{"formula": "Ga2 Ge1 N1", "sg": "P63/mmc", "case": "at 12 GPa", "xc": "r²SCAN", "volume strain εV [%]": -8.596}